Calculated properties

| formula | method | size of the change in the HSE06 band gap for 1% of stretch in the plane [meV] |
|---|---|---|
| monoclinic GeAs | hybrid DFT (HSE06) | 163.7 |